* Ag$_4$SiCO$_6$ (Pm): r2SCAN meta-GGA median of the energy distribution of optical transitions 6.562 eV